## a-Al₂O₃ (7.2 OH/nm²), reaction Mo(cht)(CO)3 → Mo(cht)(CO)2* + CO (Mo(cht)(CO)3 = tricarbonyl(cycloheptatriene)molybdenum) at a full inhibitor layer of aniline (bound by aniline + OH* → C6H6N* + H2O; 4.5 per nm²), less one molecule per cell,, 1.11 nm² supercell
rev-vdW-DF2//r²SCAN+rVV10 results
remark: not checked against measurements; from a constrained structure, not a true saddle; one patch of a glass that a learned potential made; the slab has a lower form
E_TS − E(separated reactants): 4.34 eV
reaction barrier from the adsorbed state: 4.94 eV
change in transition-state energy on inhibition, inhibited minus uninhibited, most favourable site on each surface: 3.91 eV

## am-In₂O₃, In atom (bonded to 5 O and 1 H; to 6 O without the defect; 1.96 Å from the defect) at an O vacancy holding two H (charge +2; as one H on metal and a hydroxyl; the missing O was bonded to 4 In; nearest metals In at 2.0 Å, In at 2.1 Å, In at 2.7 Å, In at 2.8 Å and In at 3.8 Å)
LAK on r²SCAN geometries results
remark: such values missed their lab check, which had only other elements; a learned potential made the glass
¹¹⁵In NQCC (C_Q): -213 MHz

## adsorbate-free cubic-phase TaN(100) with structural distortion, surface Ta atom (bonded to 5 N, and to O of the adsorbate; 0.6 Å below the adsorbate-free surface's top heavy atom) beside intact adsorbed MeOH, at a coverage of 0.65/nm²
PBEsol ΔSCF on r²SCAN+rVV10 geometries results
remark: its lab check passed, but had no case like this; the thin slab distorts; the surface is metastable, as it has a lower form; the slab is probably too thin, so it may be 0.4 eV off
E_B(Ta 4f7/2) − E_B(substrate Ta 4f7/2): -0.12 eV

## hydroxylated α-cristobalite SiO₂(101) (single silanols, 4.9 OH/nm²), surface O atom (bonded to Si, and to Hf of the adsorbate; 0.2 Å below the adsorbate-free surface's top heavy atom) beside the adsorbed product of the step O-Hf(C5H5)(NMe2)2* + H → O-Hf(C5H5)(NMe2)(NMeCH2)* + H2 (earlier: HfCp(NMe2)3 binds at O-H and loses NMe2 as HNMe2), at a coverage of 0.61/nm²
r²SCAN+rVV10 results
remark: the product may have lower forms
oxygen–silicon bond length: 1.60 angstrom
O–Hf(ads) bond length: 1.97 angstrom

## ZnInGaO4 (R3m), P on In's site
HSE06 hybrid DFT results
remark: a further charge may be stable
highest stable charge state: 2 e
minimum stable charge state: 0.00 e

## adsorbed SiF₂I₂ on Si-terminated Mo₅Si₃(110)
detailed balance with unit sticking on optB88-vdW//rev-vdW-DF2 results
remark: the same calculation in rev-vdW-DF2 missed its lab check on binding energies
log10(k_des/s⁻¹) at 200 °C: 10.9
log10(k_des/s⁻¹) at 300 °C: 11.8
log10(k_des/s⁻¹) at 400 °C: 12.5

## zirconium mononitride (#225), random substitution of nitrogen by oxygen, 6% of N sites, equivalent to 2.9 per 100 total lattice sites
LDA on PBEsol geometries results
Fermi-level DOS per atom: 0.31 states/(eV atom)

## dissociative attachment process e + FeH₂(CO)₄ → H + FeH(CO)₄⁻ in the gas phase
B2GP-PLYP-D3(BJ)//ωB97X-D3(BJ) results
remark: not checked against measurements; the double hybrid and the other functionals disagree
thermochemical threshold E_th(0 K): -1.38 eV

## aq. reaction producing CH₃COOH + SiF(OH)(SiH₃)(OSiH₃) from CH₃C(O)OOH + SiF(OH)(SiH₃)₂, purely implicit solvation in pure water, undissociated molecules at 1 M
ωB97M-V/SMD//B3LYP-D4 results
remark: checked against only a few measurements
reaction Gibbs energy Δ_rG at 25 °C: -550.8 kJ mol⁻¹
Δ_rE (electronic): -557.7 kJ mol⁻¹

## ZrO₂ (polar orthorhombic Pca2₁) doped with Sr on 3.12% of the cation sublattice and charge-balanced by vacancies on 1.56% of O sites, (111)-oriented film, ε = +3% (biaxial), one Zr₃₁SrO₆₃ special quasirandom structure, monodomain, x1 along the long cell axis, x3 along P referenced to fluorite
GGA-PBEsol results
remark: not checked against measurements
d33,eff of a clamped film along the film normal: 12.68 pm/V

## bare Cu(111), surface Cu atom (bonded to H and 9 Cu, and to Si of the adsorbate; 0.1 Å above the adsorbate-free surface's top heavy atom; one of 4 alike) beside intact adsorbed trisilylamine, coverage 1.14 per nm²
r²SCAN+rVV10 results
copper–hydrogen bond length: 1.63 angstrom
Cu-Cu bond length (min): 2.49 angstrom
maximum Cu–Cu bond length: 2.56 angstrom
Cu–Si(ads) bond length: 2.40 angstrom

## Se-doped InGaZnO₄ (R3m, 6.25% of O sites substituted, 3.1×10²¹ cm⁻³), crystal with Ga and Zn in separate layers, periodic array of neutral dopants, site beside 1 Ga and 3 Zn, at the undoped r2SCAN lattice, site symmetry 3m, no spin-orbit coupling
TASK on r²SCAN geometries results
remark: not checked against measurements; another form is close in energy, and other methods may prefer it; the valence band edge is ill-defined
dopant-induced energy shift of the lowest-lying state split from the valence-band edge: -0.538 eV
spectral weight of the lowest VBM-derived level: 21 %
doping-induced shift of the second-lowest sublevel of the split valence band edge: 0.639 eV
spectral weight (SW) of the second lowest of the levels split from the top of the valence band: 47 %

## amorphous mixed oxide of indium, gallium and zinc in the atomic proportions 1:2:1, O atom (neighbours Ga at 1.83 Å (which has 3 O), Ga at 1.90 Å (4 O), Zn at 2.04 Å (4 O); 2.46 Å from the defect) at an O vacancy holding two H (charge 0; as two H on metals; the missing O was bonded to 1 In, 2 Ga and 1 Zn; nearest metals Ga at 1.8 Å, Ga at 2.1 Å, In at 2.1 Å, Zn at 2.6 Å and Zn at 3.6 Å)
r2SCAN meta-GGA results
remark: not checked against measurements; a learned potential made the glass; with the core hole its sign may differ
initial-state O 1s binding energy relative to the average for oxygen in the defect-free film: -0.45 eV
initial-state O 1s core-level binding energy shift relative to the same atom in the defect-free structure: 0.49 eV

## an isolated pair of neutral Li and Al atoms, lowest electronic state found
scalar-relativistic r²SCAN results
energy difference ΔE between the second-lowest and lowest electronic configurations found at a separation of 1.6 Å: 0.82 eV
energy difference ΔE between the second-lowest and lowest electronic configurations found at a separation of 1.8 Å: 0.26 eV
energy difference ΔE between the second-lowest and lowest electronic configurations found at a separation of 2 Å: 0.15 eV
energy difference ΔE between the second-lowest and lowest electronic configurations found at a separation of 2.2 Å: 0.45 eV

## scandium trialuminide (#221), free-standing (100) nanofilm (thickness 0.61 nm), 3 atomic planes, Al termination on each side, ordered O adsorption on the top surface at 6 atoms nm⁻²
PBEsol on rescaled r²SCAN geometries results
DOS(E_F) normalised by the number of atoms in the conductor: 0.443 states/(eV atom)

## the reaction SiI3* → SiI2* + I* on Si-terminated tetragonal WSi2(112)
RPBE//rev-vdW-DF2 results
E_a from the adsorbed reactant: 0.50 eV

## Rh₂Si(100) slab (#62), outer planes as cut: Rh/Si/Si/Rh at depths of 0.0/0.3/0.7/1.0 Å, axes: 5.5 × 3.9 × 7.4 Å
rev-vdW-DF2 results
remark: not checked against measurements
work function Φ: 4.89 eV

## intermediate in the aqueous oxidation of the Ge-Si bond of Ge(SiH3)(OH)2-SiH3 (a cluster model of SiGe) by HO2⁻, 4 further explicit waters, etchant at 1 mol/L, multistep oxidation; at this point: with the bond whole
B3LYP-D4/C-PCM results
Ge–Si_LG distance (LG: leaving group): 2.425 angstrom

## polar orthorhombic (Pca21) HfO2 with Sr on 3.12% of the cation sites and compensating vacancies on 1.56% of the O sites, (001) film at +3% biaxial strain, one quasi-random Hf31SrO63 cell, uniform polarization reversal with the polar and spacer layers swapping roles
DFT-LDA results
remark: not checked against measurements
energy difference between the reversed and initial states at fixed dopant positions: 11.5 meV per formula unit
c-axis spontaneous polarization, half the polarization change on switching: 42.4 μC/cm2

## rhombohedral yttrium oxyfluoride (#166), yttrium-site molybdenum (Mo_Y)
r2SCAN meta-GGA results
remark: the spin is unsure
number of unpaired spins in charge state -3: 2
on-site magnetic moment of Mo in the +2 charge state, integrated over the PAW sphere: 0.83 μB
on-site magnetic moment of Mo in the +1 charge state, integrated over the PAW sphere: 1.70 μB
on-site magnetic moment of Mo in the 0 charge state, integrated over the PAW sphere: 2.54 μB
on-site magnetic moment of Mo in the -1 charge state, integrated over the PAW sphere: 3.17 μB
on-site magnetic moment of Mo in the -2 charge state, integrated over the PAW sphere: 2.54 μB

## aqueous [Ru(OH)4(H2O)2], octahedral, triplet
ωB97M-V/SMD//B3LYP-D4 with no outer waters results
lowest Ru–OH WBI: 0.62
highest Wiberg bond index (WBI) between Ru and a hydroxide ligand: 0.72
smallest Ru–O(water) Wiberg bond index (WBI): 0.23
highest Wiberg bond index (WBI) between Ru and a coordinated water molecule: 0.24

## tantalum monocarbide (#225), interstitial oxygen diffusion, exposed to O₂ at 1 bar, extrapolated from infinite dilution, ignoring compound formation
r²SCAN + harmonic transition-state theory results
remark: not checked against measurements
log10 P (permeability in atoms/m/s, T = 100 °C): -22.4
log10 P (permeability in atoms/m/s, T = 400 °C): -4.5
log10 P (permeability in atoms/m/s, T = 800 °C): 3.9

## an isolated pair of neutral C and Ge atoms, lowest electronic state found
scalar-relativistic r²SCAN results
ε_HOMO(R = 0.4 Å): -7.17 eV
ε_HOMO(R = 0.45 Å): -9.03 eV
ε_HOMO(R = 0.5 Å): -8.96 eV
ε_HOMO(R = 0.6 Å): -8.69 eV
ε_HOMO(R = 0.7 Å): -8.37 eV
ε_HOMO(R = 0.8 Å): -8.23 eV

## the reaction cyclo[CH2CH2CH2CH2CH2CH2]* → cyclo[CH2CH2CH2CH2CH2CH]* + H* on Al-terminated γ-TiAl(110)
RPBE//rev-vdW-DF2 results
remark: the reactant is unbound in this method, so this means little
E_a from the adsorbed reactant: 1.74 eV